DFT results

According to the study of doping limits (r2SCAN, against HSE06's band edges), SrCaSiO4 [Pnma] has a p-type doping limit above the VBM of 0.41 eV and an n-type Fermi-level pinning position below the conduction band edge of -0.21 eV.
According to r2SCAN+U, Zn15Ni13Co2O30(OH)2 [Cm] has a crystallographic density D<sub>x</sub> of 6.59 g/cm^3 and a ΔE vs. competing phases of 90 meV/atom.
According to r2SCAN, C15 CaAl2 [Fd-3m] has an E<sub>form</sub> of -0.4 eV/atom. Experimentally, CaAl2 (Fd-3m) has a formation enthalpy of -100 kJ/mol.
At the HSE06 level, Ca4Bi4UO13 [P4/m] shows a calculated band-gap energy of 2.7 eV.
According to r2SCAN, Hf3Sn2O8 [P21/c] has a bulk modulus B of 69 GPa.
At the r2SCAN level, the (411) surface of Na4IrPt6Ga6 [Im-3m] shows a γ<sub>surf</sub> of 1.0 J/m².
According to r2SCAN+rVV10, the (11-20) surface plane of rhombohedral NbLiSeS [#160] has a γ<sub>surf</sub> of 1.6 J/m².
According to HSE06, monoclinic Nb<sub>2</sub>Ba<sub>7</sub>O<sub>12</sub> [#13] has a calculated band-gap energy of 4.6 eV.
According to r2SCAN+rVV10, triclinic In<sub>3</sub>AgTe<sub>2</sub>Se<sub>3</sub> [#1] has a bulk modulus B of 34 GPa.
At the r2SCAN level, tetragonal AlAuPd<sub>6</sub> [#123] shows a crystallographic density D<sub>x</sub> of 11.91 g/cm^3, a ΔE vs. competing phases of 13 meV/atom, a cohesive energy per atom of 4.31 eV/atom and a DOS at the Fermi level of 0.82 per eV per atom.
According to r2SCAN, the (010) surface of Ba4Mg2Cd2SbAs3F4 [Cmm2] has a γ<sub>surf</sub> of 0.7 J/m².
At the r2SCAN level, trigonal Ag<sub>2</sub>Ti<sub>3</sub>B<sub>4</sub> [#164] shows an E<sub>form</sub> of -0.7 eV/atom.